Calculated properties

Within DFT (PBEsol), an α-In2Se3-type In2Te3 monolayer (in a form with sixfold metals and the middle anion off-centre, on its own relaxed lattice) (remark: not checked against measurements; the gap closes away from the polar form, so it's sensitive to the k-mesh) is found to have an energy difference ΔE with respect to the polar phase of 1.53 meV per 5-atom cell.
Within HSE06 on r2SCAN+rVV10 geometries, polar orthorhombic (Pca21) Hf0.75Zr0.25O2 with Sr on 3.12% of the cation sites and compensating vacancies on 1.56% of the O sites (stress-free, one quasi-random Hf23Zr8SrO63 cell, lowest unconstrained path found for polarization reversal in 32 formula units) (remark: not checked against measurements) is found to have an activation barrier for ferroelectric switching of 62.5 meV per formula unit.
Within harmonic transition-state theory on optB88-vdW//rev-vdW-DF2, the reaction Co(acac)2* → Co(acac)* + acac* on Co/Si-terminated CoSi(100) precovered with 14.1 Si per nm² (1.56 nm² cell, acac: acetylacetonate) (remark: the same calculation in rev-vdW-DF2 missed its lab check on clean surfaces' barriers; the surface itself rearranges; DFT didn't follow the whole path; may be too fast, as any rise to the separated fragments isn't counted) is found to have a reactive sticking coefficient at 300 °C (log10) of 0.0.
Within DD-PBE0 on r2SCAN geometries, an excess Ir atom in non-crystalline InGaZnO4 (lowest-energy site per supercell, averaged over supercells) (remark: not checked against measurements; a learned potential made the glass; charge or spin leaves the guest in some cells; an electronic state is unsure; a charge between them is left out, as it didn't stay on the guest) is found to have a trap level E_t − E_v (3+/−) of 2.92 eV.
Within DD-PBE0 on HSE06 geometries, a Ca–N defect pair (Ca_Hf–N_O) in monoclinic hafnium dioxide (charge -2, spin 1/2, on the O site with 4 Hf at a mean 2.20 Å, about C1 symmetry, nucleus: O with 4 Hf at 2.11 to 2.30 Å, 2.6 Å from the atom with the most spin) is found to have a ¹⁷O isotropic hyperfine coupling constant of -12.1 MHz, an electron–nuclear dipolar coupling constant T for ¹⁷O (A∥ = A_iso + 2T) of -4.63 MHz and a net spin within the atom's Voronoi cell of 0.026 electrons.
Within r2SCAN meta-GGA, Ni segregated to the coincidence interface between Mo(110) and TiN(001) (one solute atom per 0.84 nm², with TiN strained -1.9% and -4.1% to fit a 12:10 surface-cell match at 26.2° rotation) (remark: not checked against measurements; an idealized interface, with no sites tried inside the TiN; the fracture surfaces are metastable) is found to have a solute segregation energy to the free TiN fracture surface relative to a substitutional site in bulk Mo (negative if bound) of 1.40 eV.
An unsupported (110) film with a thickness of 1.91 nm, made of ScAl (space group Pm-3m) (8-monolayer film, J ∥ [1-10], 300 K) was studied in RPBE on rescaled r2SCAN geometries (remark: not checked against measurements), where its ballistic conductance per unit width for a Fermi level shift of -0.2 eV equals 8.83 G₀/nm, its ballistic conductance per unit width for a Fermi level shift of -0.1 eV equals 9.28 G₀/nm, its ballistic conductance per unit width for a Fermi level shift of +0.1 eV equals 9.17 G₀/nm and its ballistic conductance per unit width for a Fermi level shift of +0.2 eV equals 10.6 G₀/nm.
Ge at the (21-31) twin boundary in hcp Ru (substituting on the most compressed Ru site, one solute atom per 0.93 nm²) was studied in r2SCAN meta-GGA (remark: this method missed its lab check), where its dopant or impurity segregation energy, bulk Ru substitutional site as zero (negative if trapped) equals -0.21 eV.
The reaction Cu(PEt3)2* + Cl* → Cu vacancy + CuCl(PEt3)2(g) at a top Cu atom (originally bonded to 3 Cl) on CuCl(110) (1.60 nm² cell) was studied in r2SCAN+rVV10 (remark: not checked against measurements; the whole slab distorted, so it may not be the real surface), where its E_des(etch product) equals 2.44 eV.
Within harmonic transition-state theory on RPBE//rev-vdW-DF2, the surface reaction PF(ads) → F(ads) + P(ads) on Al-terminated NiAl(100) (remark: no saddle, as the path falls straight to the products) is found to have a log10 k_fwd (s⁻¹) at 200 °C of 9.1, a log10 k_fwd (s⁻¹) at 300 °C of 9.7, a log10 k_fwd (s⁻¹) at 400 °C of 10.1 and a log10 of the reverse reaction rate per site in s⁻¹ at unit coverages and 300 °C of -6.7.
CH2OH* → CH2* + OH* on Rh(100) was studied in harmonic transition-state theory on r2SCAN+rVV10//rev-vdW-DF2 (remark: the same calculation in rev-vdW-DF2 missed its lab check on barriers), where its log10 k_fwd (s⁻¹) at 200 °C equals 8.2, its log10 k_fwd (s⁻¹) at 300 °C equals 8.9, its log10 k_fwd (s⁻¹) at 400 °C equals 9.5 and its log10 of the reverse reaction rate per site in s⁻¹ at unit coverages and 300 °C equals 1.1.
Within ωB97X-D3(BJ), the gas-phase abstraction Mo((CH3)3CN)2Cl2 + SiCl3 → Mo((CH3)3CN)2Cl + SiCl4 is found to have a length of the reacting Mo–Cl bond in the first reactant of 2.29 Å, a Mo-Cl Mayer BO (reacting bond, reactant 1) of 0.93 and a Hirshfeld stockholder charge of the first reactant's molybdenum atom of 0.70 e.